When intermetallic Hf₄RuAl (space group I422) is calculated with mBEEF, the electronic density of states near the Fermi level (within about 0.2 eV) is 0.949 states/eV per atom.

When InAlN₂ (indium aluminum nitride) (space group P3m1) (-1.6% axial strain in the [1-100] direction) is calculated with HSE06, the calculated VBM–CBM gap is 2.02 eV. In the lab, Al0.5In0.5N (alloy, wurtzite, P63mc) shows an optical gap of 2.56 eV (film, sputtered on sapphire, degenerate n-type 10^20-10^21 cm-3, Burstein-Moss shifted).